Crystal & System & Functional & Remark & Shortest unit-cell edge [Å] & Second-largest lattice parameter [Å] & Longest unit-cell edge [Å] & Unit-cell volume per formula unit (V/Z) [Å³] & Maximum atomic displacement from ideal positions [Å] \\
\hline
anatase TiO₂ co-doped with 1 Ga on Ti and 1 Cl on O sites per 16 formula units & lowest in energy of the arrangements tried, cell shape and volume relaxed, space group P1 & r2SCAN+rVV10 & not checked against measurements & 3.759 & 3.810 & 9.687 & 34.69 & 0.60 \\